DFT results

Within GGA-PBEsol, a (11-20)-oriented surface of Ga5As2Sb3 (space group R3m) (film thickness 4.2 Å) is found to have an E_vac − E_CBM of 3.87 eV.

Within WC, a (100)-oriented surface of stishovite (SiO2) (space group P42/mnm) (film thickness 4.2 Å) is found to have an E_vac − E_CBM of 4.03 eV. In the lab, SiO2 (amorphous) shows an electron affinity of 0.9 eV (300 K, approximate).

A nanosheet of Mo3Se2S4 (space group P1) (1L) was studied in PBE+D3(BJ), where its E_vac − E_CBM equals 3.93 eV.

A sheet of Zr2SnPtS8 (space group C2/m) (2 layers) was studied in LDA, where its E_vac − E_CBM equals 5.54 eV.

The (010) surface of CaCd2C3N6 (space group C2/m) (5.3 Å film) was studied in SCAN, where its E_vac − E_CBM equals 2.73 eV.

A (001)-oriented surface of GeSiO4 (space group C2) (film thickness 19.0 Å) was studied in GGA-PBEsol, where its E_vac − E_CBM equals 5.08 eV.

A sheet of PbHgTe2 (space group P3m1) (1 layer) was studied in LDA, where its E_vac − E_CBM equals 4.99 eV.

The (001) surface of wolframite InTaO4 (space group P2/c) (10.3 Å film) was studied in HSE06, where its E_vac − E_CBM equals 3.45 eV.

Within rev-vdW-DF2, a nanosheet of Ge2SSe (space group P21/m) (1L) is found to have an E_vac − E_CBM of 3.49 eV.

A (100)-oriented surface of GeSc2Te4 (space group I-4m2) (film thickness 11.7 Å) was studied in GGA-PBEsol, where its E_vac − E_CBM equals 4.40 eV.

Within PBEsol+D4, a (10-10) surface slab of MgTe (thickness ≈ 7 Å, Se substituted for the outermost Te) is found to have an E_vac − E_CBM of 4.05 eV.

Within GGA-PBEsol, a sheet of Sn3ZnO4 (remark: doubtful) is found to have an E_vac − E_CBM of 2.42 eV.